{"formula": "ZrNbTi₂Si₄", "sg": "Pmmm", "xc": "PET-OMat-S (machine-learned potential)", "volume [Å³ per atom]": 16.0}
{"formula": "Ca₃Co₃Sb₄", "sg": "I4̄2d", "xc": "PBE", "volume [Å³ per atom]": 22.3}
{"formula": "TiPtCo₂Si₄", "sg": "Pm", "case": "at 10 GPa", "xc": "LDA", "volume [Å³ per atom]": 12.6}
{"formula": "FeCoPtNi", "sg": "Pmmm", "xc": "PBEsol", "volume [Å³ per atom]": 11.9}